Simulation summary

We ran rev-vdW-DF2//r²SCAN+rVV10 on the etch step Cl2(g) → Cl (held as an anion, near the surface but with no covalent bond to it) + Cl (on a further Si and a further Si), with the surface's Si-Si parted (the first reaction of Cl2 near the Si-Si back bond of (*Si)SiCl3; once the site has reacted with 2 Cl2) on Si(100)-(2×1):Cl with one Cl on each dimer atom (lateral cell area of 1.18 nm²) (remark: not checked against measurements; includes the strain of a crowded layer) and found that its adsorption energy before reaction (negative if bound) is -0.17 eV and its ΔE from the separated reactants to the product is 0.40 eV. When the reaction O-H* + Ni(acac)2 → O-Ni(acac)* + Hacac (first ligand exchange) on SiO₂(101) surface (α-cristobalite) bearing 4.9 OH/nm² as single silanols (1.63 nm² slab cell) is calculated with HSE06-D3(BJ)//r²SCAN+rVV10 (remark: not checked against measurements), the adsorption energy before reaction (negative if bound) is -1.45 eV, the overall reaction energy, from separated reactants to separated products is -0.28 eV, the product-complex energy relative to the separated reactants (products adsorbed, not yet desorbed) is -0.77 eV and the desorption energy of the gaseous product is 0.49 eV. We ran HSE06-D3(BJ)//r²SCAN+rVV10 on the reaction Ge-H* + Hf(NMe2)4 → Ge-NMe2* + HfH(NMe2)3 (ligand's swap with surface hydrogen) on H-terminated Ge(100)-(2×1) with one H per dimer atom (1.28 nm² slab cell) (remark: not checked against measurements) and found that its adsorption energy before reaction (negative if bound) is -0.84 eV, its overall reaction energy, from separated reactants to separated products is 0.85 eV, its best-site reaction energy including product desorption, from separated reactants to separated products (best of the sites found) is 0.77 eV, its product-complex energy relative to the separated reactants (products adsorbed, not yet desorbed) is -0.09 eV and its desorption energy of the gaseous product is 0.94 eV. When the reaction PH3(g) + H* → PH2* + H2(g) (exchange with a surface group; the two bonds swap partners) at a surface Ge atom next to Si on H/Si(001)-(2×1) (2.36 nm² slab cell) is calculated with RPBE//r²SCAN+rVV10 (remark: not checked against measurements), the adsorption energy before reaction (negative if bound) is 0.21 eV, the overall reaction energy, from separated reactants to separated products is -0.11 eV, the product-complex energy relative to the separated reactants (products adsorbed, not yet desorbed) is -0.08 eV and the desorption energy of the gaseous product is -0.03 eV.